Computed values

We ran rev-vdW-DF2 on the band of the bend of CH bonded to two C and O (2 modes per cell) at the reacting site after the step O-HfCl3* + iPrOH → O-HfCl2(OiPr)* + HCl (earlier: HfCl4 binds at O-H and loses Cl as HCl) on OH-terminated α-cristobalite SiO2(101) with 4.9 single Si-OH groups per nm² (cell area 1.6 nm²) (remark: such values missed their lab check in r2SCAN+rVV10; the product may have lower forms) and found that its mean harmonic wavenumber weighted by IR intensity is 1313 cm⁻¹.